{"compound": "clean In2O3(111) (bixbyite, space group Ia-3)", "system": "surface In atom (bonded to 5 O, and to O of the adsorbate; 0.9 Å below the adsorbate-free surface's top heavy atom; one of 2 alike) beside reacted HCOOH (split into CHO2 (on In) and H (on O)), coverage 0.56 per nm²", "method": "r2SCAN+rVV10", "remark": "other products may be lower", "distance from In to its nearest bonded O neighbour [Å]": 2.13, "maximum bond distance r_max(In–O) [Å]": 2.31, "distance from surface In to the bonded O atom of the adsorbate [Å]": 2.24}